Crystal	Functional	Cr-L bond length in the reactant (L = leaving ligand, bound through Cl) [Å]	Total Wiberg-Mayer bond index to the leaving ligand	Reciprocal of the compliance constant of the bond that breaks [N/m]	Bader charge of the leaving ligand in the reactant [e]	non-ZPE-corrected dissociation energy to fragments in their unrelaxed geometries [kJ/mol]
gas-phase reaction CrCl3 → CrCl2 + Cl	PBE0-D3(BJ)	2.120	0.90	263	-0.52	304